With HISS, we obtain for interstitial F (F_i) in monoclinic hafnium oxide (P21/c, #14) (spin state with total moment 2 μB for defect charge +1 and 1 μB for defect charge 0, metastable form of the defect at charge 0) (remark: the same atoms are lower as another defect; such values missed their lab check) an effective vibrational energy ħΩ of the charge +1 state along the +1/0 configuration coordinate of 29 meV, an E_rel (q = 0, from the q = +1 geometry) of 1.73 eV, an electron–phonon coupling strength (Huang–Rhys factor) in charge state 0, from the geometry of charge state +1 of 51, an effective vibrational energy ħΩ of the charge 0 state along the +1/0 configuration coordinate of 30 meV and a PL band width W(0 K) for electron capture by the +1 state of 0.60 eV. Calculations on interstitial F (F_i) in InGaZnO4 (IGZO) (P2/m, #10) (ordered-cation model, N↑ − N↓ equivalent to 2 μB at q = +1 and 1 μB at q = 0, q = 0 not in its lowest-energy configuration but a metastable one) with DD-r²SCAN (remark: the same atoms are lower as another defect; such values missed their lab check) yield an effective vibrational energy ħΩ of the charge +1 state along the +1/0 configuration coordinate of 23 meV, an E_rel (q = 0, from the q = +1 geometry) of 1.47 eV, an electron–phonon coupling strength (Huang–Rhys factor) in charge state 0, from the geometry of charge state +1 of 55, an effective vibrational energy ħΩ of the charge 0 state along the +1/0 configuration coordinate of 24 meV and a PL band width W(0 K) for electron capture by the +1 state of 0.47 eV. Calculations on Si-site Ag (Ag_Si) in β-silicon nitride (spin-polarized, total moment 4 μB at charge state +1 and 3 μB at charge state 0) with DFT (r2SCAN) (remark: the spin is unsure; one charge would lose its carrier to a band; such values missed their lab check) yield an effective vibrational energy ħΩ of the charge +1 state along the +1/0 configuration coordinate of 24 meV, an E_rel (q = 0, from the q = +1 geometry) of 0.31 eV, an electron–phonon coupling strength (Huang–Rhys factor) in charge state 0, from the geometry of charge state +1 of 4.9, an effective vibrational energy ħΩ of the charge 0 state along the +1/0 configuration coordinate of 32 meV and a PL band width W(0 K) for electron capture by the +1 state of 0.42 eV.